{"formula": "Zn on Al's site near the interface of amorphous Al2O3 on amorphous InGaZnO4", "case": "2.0 Å into the amorphous Al2O3 from interface 2, at a site bonded to 4 O", "xc": "HISS", "remark": "one site in one model; a metastable level in HSE06; the same calculation in HSE06 missed its lab check", "transition level above valence band of amorphous InGaZnO4 (0/-1) [eV]": 1.42}
{"formula": "an O vacancy near the interface of amorphous SiO2 on amorphous InGaZnO4", "case": "1.5 Å into the amorphous SiO2 from interface 2", "xc": "r2SCAN meta-GGA", "remark": "one site in one model; one charge is only metastable; includes a wider rearrangement of the stack; an unsure charge correction; the same calculation in HSE06 missed its lab check", "transition level above valence band of amorphous InGaZnO4 (+2/+1) [eV]": 4.33}
{"formula": "interstitial O near the interface of amorphous HfO2 on amorphous InGaZnO4", "case": "0.7 Å into the amorphous InGaZnO4 from interface 2, bonded to 1 Hf + 1 In + 1 O at charge +1, bonded to 2 Hf + 1 In at charge -2", "xc": "HISS", "remark": "one site in one model; a metastable level in HSE06; the glass itself may hold the carrier; the defect moves or rebonds away from this site; the same calculation in HSE06 missed its lab check", "transition level above valence band of amorphous InGaZnO4 (-1/-2) [eV]": 2.59}